Calculated properties

Compound	Symmetry	Method	Volume [Å³/atom]
Tl2Ti2AsPSe10	Cm	rev-vdW-DF2	27.5
Cu2InAlO4	P-3m1	PBEsol	11.8